Simulation summary

Crystal, Case, Method, Remark, Stable charge state q at E_F = E_V (amorphous In3GaZn2O8) [e], Stable charge state with the Fermi level at the conduction band minimum of a-In3GaZn2O8 [e]
Hf-site Zn near the a-HfO2/a-In3GaZn2O8 interface, "2.5 Å from interface 2 in a-HfO2, coordinated by 7 O", r2SCAN, one site in one model; shallow levels aren't counted; includes a wider rearrangement of the stack, 0.00, -2